First-principles data

Task: estimate the r2SCAN result for La3Rh7Pd2 (R-3m).
Answer: (ρλ)_max (worst transport axis) 19.8 ×10⁻¹⁶ Ω m²

Q: What does r2SCAN give for V12Sn3P (Pmmm)?
A: The (ρλ)_max (worst transport axis) is 32.0 ×10⁻¹⁶ Ω m².

Q: What does r2SCAN give for Hf2ZrN (Pnna)?
A: The (ρλ)_max (worst transport axis) is 72.3 ×10⁻¹⁶ Ω m².

Task: estimate the r2SCAN result for Pd7Sn3 (C2/m).
Answer: (ρλ)_max (worst transport axis) 17.5 ×10⁻¹⁶ Ω m²

Task: estimate the r2SCAN result for La2RhIr4Ge3 (P-4m2).
Answer: (ρλ)_max (worst transport axis) 48.5 ×10⁻¹⁶ Ω m²

Q: What does r2SCAN give for FePt2Sn4 (R-3m)?
A: The (ρλ)_max (worst transport axis) is 44.7 ×10⁻¹⁶ Ω m².

Task: estimate the r2SCAN result for WPd12Zn3 (P4/mmm).
Answer: (ρλ)_max (worst transport axis) 30.6 ×10⁻¹⁶ Ω m²

Task: estimate the r2SCAN result for ZrPdAu4 (C2/m).
Answer: (ρλ)_max (worst transport axis) 25.5 ×10⁻¹⁶ Ω m²

Q: What does r2SCAN give for Re2P (Pnma)?
A: The (ρλ)_max (worst transport axis) is 16.5 ×10⁻¹⁶ Ω m².

Task: estimate the r2SCAN result for Zr3MnRh2 (P4/mmm).
Answer: (ρλ)_max (worst transport axis) 59.6 ×10⁻¹⁶ Ω m²

Q: What does r2SCAN give for Ba3Sr3Ag2In (P-62m)?
A: The (ρλ)_max (worst transport axis) is 41.7 ×10⁻¹⁶ Ω m² and the current spin polarization is -32 %.

Task: estimate the r2SCAN result for Mg2Pt5ZnSi2 (P4/mbm).
Answer: (ρλ)_max (worst transport axis) 21.7 ×10⁻¹⁶ Ω m²